Computed values

## Hf3Te7 in P-3, trigonal
rev-vdW-DF2 results
volume: 30.4 Å³/atom

## Ti2Nb7WTe4Se12 in P-6m2, hexagonal
r2SCAN results
formation energy: -0.94 eV/atom

## SrVO3F in P21/c, monoclinic
r2SCAN results
density: 4.24 g/cm³
energy above competing phases: 83 meV/atom
cohesive energy: 5.74 eV/atom

## Sc6MnNi in R3m, rhombohedral
r2SCAN results
largest atomic moment: 3.79 μB
magnetisation: 0.00 T
size of the spin polarisation at Fermi level: 0.00 %
lead of parallel spins over the best other order: -23 meV per magnetic atom

## CoNi3Be4 in I4/mmm, tetragonal
r2SCAN results
density: 6.55 g/cm³
energy above competing phases: -3 meV/atom
cohesive energy: 4.66 eV/atom
states at Fermi level: 0.17 per eV per atom

## Gd2MgO4 in P-3m1, trigonal
r2SCAN results
density: 7.11 g/cm³
energy above competing phases: 60 meV/atom
cohesive energy: 6.46 eV/atom

## Pd2HfO5 in P21, monoclinic
r2SCAN results
volume: 11.8 Å³/atom

## CoNi5Si3 in Amm2, orthorhombic
r2SCAN results
bulk modulus: 219 GPa